Computed values

## BaGa2GeTe5 (space group Ima2)
r2SCAN+rVV10 results
magnetic moment: 0.00 Bohr magnetons per atom

## Ni₄AgZn₄Al (space group No. 123)
r2SCAN+rVV10 results
density: 8.55 g/cm³
signed distance to the hull of all other phases (positive above): 14 meV/atom
cohesion energy: 3.62 eV/atom
electronic DOS g(EF): 0.41 per eV per atom